Computed values

With RPBE on rescaled r2SCAN geometries, we obtain for a freestanding 2.9-nm-thick (110)-oriented thin film of Mo (molybdenum) [Im-3m] (thickness: 13 atomic layers, top-side adsorbate: ordered F at 7.1 atoms/nm², temperature: 300 K, transport direction: [1-1-1]) (remark: not checked against measurements) a ballistic conductance per unit width G/W of 39.7 G₀/nm, a ballistic Landauer conductance per cross-sectional area G/A of 1.05 ×10¹⁵ S/m², a ballistic conductance per unit area normalised by its bulk value of 0.863, a conductivity ratio σ/σ_bulk assuming equal, constant relaxation times of 0.678 and a ballistic conductance relative to the clean film along the same crystal direction of 0.837.
With r2SCAN, we obtain for the recoil ejection of SiHCl2 from the surface of hydrogen-terminated Si₀.₅Ge₀.₅ (100)-(2×1) with singly capped dimer atoms, modified by adding 4.9 × 10¹⁴ cm⁻² of HCl (whole SiHCl₂ group kicked along the outward surface normal, 1 Si–Ge bond to the surface, group's Si atom 2.42 Å below the topmost atom, 1.22 nm² cell, 0 K) (remark: not checked against measurements) a rigid separation energy of neutral SiHCl₂ from the surface (no atoms relaxed) of 2.45 eV.
Calculations on a Cr-on-Ti substitution in TiSi (titanium monosilicide) [Pnma] with RPBE on r2SCAN geometries (remark: not checked against measurements) yield a heat of solution of chromium (references: bulk Cr and bulk Ti) of 1.69 eV.
Calculations on the dissociation of adsorbed SiH₃Cl into adsorbed SiH₃ and adsorbed Cl on the Si-terminated (011) surface of PtSi (b < a < c setting) precovered with 5.1 F per nm² (simulation cell of 1.58 nm² in the surface plane) with harmonic transition-state theory on r2SCAN+rVV10//rev-vdW-DF2 (remark: the same calculation in rev-vdW-DF2 missed its lab check on clean surfaces' barriers; the surface itself rearranges; the layer rearranges into a higher form than its reference, and a lower one may exist) yield a log10 of the reverse rate constant in s⁻¹ at 300 °C, per site at unit coverages of 0.7.
Calculations on the etch step (*Ge)2GeI2 → the surface without it + GeI2(g) (GeI2 leaving; once the site has reacted with 1 HI) on Ge(100)-(2×1), with one H on each dimer atom (1.28 nm² cell) with r2SCAN+rVV10 (remark: the saddle may be that of another motion) yield a zero-point vibrational energy correction to the barrier of -0.06 eV.
With HSE06, we obtain for a Sc–S defect pair (Sc(Hf)–S(O)) in monoclinic hafnium oxide (charge 0, spin 1/2, on the O site with 3 Hf at a mean 2.08 Å, about C1 symmetry, nucleus: O with 2 Hf at 2.04 to 2.07 Å and 1 Sc at 2.25 Å, 2.35 Å from the atom with the most spin) (remark: this charge is never the stable one) a smallest-magnitude principal value of the ¹⁷O hyperfine tensor of -11.0 MHz, a principal component of A(¹⁷O) with the second-largest magnitude of -12.0 MHz, a principal component of A(¹⁷O) with the largest absolute value of -150 MHz and a core-polarization contribution to the ¹⁷O isotropic hyperfine coupling constant of 39.7 MHz.
Calculations on an O atom (bonded to 3 Ga at 1.83 to 2.13 Å) in amorphous InGaO_x (In/Ga = 1/2) (no defects, quench #7) with HSE06 on r2SCAN geometries (remark: such values missed their lab check; a learned potential made the glass) yield a ¹⁷O NMR quadrupolar coupling parameter C_Q of 5.89 MHz.
With r2SCAN, we obtain for Cl trapped at a vacancy of Ir in IrO2 [P42/mnm] (Cl next to 4 O, including the vacancy's formation, Cl taken from HCl with release of H2, removed Ir referred to the pure element) (remark: not checked against measurements) a solution energy E_sol excluding zero-point energy of 7.10 eV and a ZPE-corrected solution energy of 7.10 eV.
With PBEsol on r2SCAN geometries, we obtain for vacancy-mediated Y diffusion in W₂C (ditungsten carbide) [P-31m] (on the W sublattice, in a pair with one W vacancy) (remark: the same calculation in r2SCAN missed its lab check) a diffusion activation energy at constant vacancy concentration of 3.04 eV.
With r2SCAN, we obtain for an O atom (bonded to 1 In, 2 Ga and 1 Zn; 2.65 Å from the defect) at an O vacancy holding one H (charge +1; as H on metal; the missing O was bonded to 2 In and 1 Zn; nearest metals In at 2.1 Å, Zn at 2.5 Å, Zn at 2.6 Å, In at 2.7 Å and Zn at 3.2 Å) in amorphous indium gallium zinc oxide with an atomic ratio of In:Ga:Zn = 2:1:2 (remark: such values missed their lab check; a learned potential made the glass) a ¹⁷O NMR quadrupolar coupling parameter C_Q of 2.08 MHz and an EFG asymmetry parameter η of 0.49.
With r2SCAN+rVV10, we obtain for Co_6/m-ZrO₂(-111) (clean surface) (most stable cluster geometry obtained, surface reaction not included) (remark: this method missed its lab check; the reference is hcp Co, though this method puts fcc lower) a formation energy per atom with respect to bulk metal of 1.59 eV.
With RPBE//r2SCAN+rVV10, we obtain for the reaction Zr-O-H* + SiH3(NiPr2) → Zr-O-SiH3* + HNiPr2 (next cycle's ligand exchange; following O-H* + ZrCl4 → O-ZrCl3* + HCl and then O-ZrCl3* + H2O → O-ZrCl2(OH)* + HCl and then O-ZrCl2(OH)* + H2O → O-ZrCl(OH)2* + HCl and then O-ZrCl(OH)2* + H2O → O-Zr(OH)3* + HCl; the grafted Zr is bonded to one O and one OH of the surface) on α-cristobalite SiO₂(101) slab with 4.9 single Si–OH groups per square nanometer of surface (periodic cell with a 1.63 nm² cross section) (remark: not checked against measurements) a binding energy of the reactant to the surface (negative if bound) of 0.64 eV and a ΔE from infinitely separated reactants to infinitely separated products of -0.67 eV.
With r2SCAN, we obtain for an O atom (bonded to 2 In and 2 Zn at 1.90 to 2.61 Å) in amorphous InZnO_x (In/Zn = 1/2) (no defects, quench #3) (remark: such values missed their lab check; a learned potential made the glass) a ¹⁷O NMR quadrupolar coupling parameter C_Q of 2.92 MHz and an EFG asymmetry parameter η of 0.69.
With PBE0-D3(BJ)/SMD//B3LYP-D4 with no outer waters and a literature proton hydration energy, we obtain for the acid dissociation [Mn(C₆H₅O₂)(H₂O)₄]⁺ ⇌ [Mn(C₆H₄O₂)(H₂O)₄] + H⁺ in water (ligand, in any protonation state: catecholate) (remark: the same calculation in ωB97M-V/SMD missed its lab check; the method's mean absolute error on like measurements is 4.1 log units) an acid ionization constant (pK_a) at 25 °C of 9.7.
Calculations on cyclo[CH₂CH₂CH₂CH₂CH₂CH]* + * → cyclo[CH₂CH₂CH₂CH₂CHCH]* + H* over Rh(100) with harmonic transition-state theory on optB88-vdW//rev-vdW-DF2 (remark: the same calculation in rev-vdW-DF2 missed its lab check on barriers) yield a base-10 logarithm of the forward reaction rate constant in s⁻¹ at 200 °C of 9.7, a base-10 logarithm of the forward reaction rate constant in s⁻¹ at 300 °C of 10.3, a base-10 logarithm of the forward reaction rate constant in s⁻¹ at 400 °C of 10.7 and a log10 of the reverse rate constant in s⁻¹ at 300 °C, per site at unit coverages of 6.3.
With PBEsol, we obtain for MgAl₂O₄ (magnesium aluminate) [Fd-3m] (spinel, (111)[-1-12] shear, all other stress components relaxed) a shear stress (true) at 21% applied shear strain of 16.7 GPa.